Formula  Space group  Functional  Cell volume per atom [Å3/atom]
Au4Ag4Cu  I4/mmm  r2SCAN  17
PuBi2K3Se6  C2/m  r²SCAN+rVV10  30
WCr2Al  Fm-3m  r2SCAN  14
Au3Pd4Sc2  C2/m  r2SCAN  17
Ag3Pt13  Amm2  r2SCAN  16
Mn4Na3F12  Im-3  r²SCAN+U  13
Ga3CoV12  Pmmm  r2SCAN  13
Ir3CoK4S8  R-3m  r2SCAN  20
Zn2NaCs3F8  P-3m1  r2SCAN  19
Cs2CeNi3S6  Fmmm  r²SCAN+rVV10  25
Fe2Pa2Ge2C  C2/m  r2SCAN  16
TmP  Fm-3m  r2SCAN  22
Cs2Co2PaO6  P21/m  r²SCAN+U  19
CsLiTl2Se2  Pmc21  r²SCAN+rVV10  31
Sc7Sb2Te2  Imm2  r2SCAN  24
AuAsSe  P1  r2SCAN  23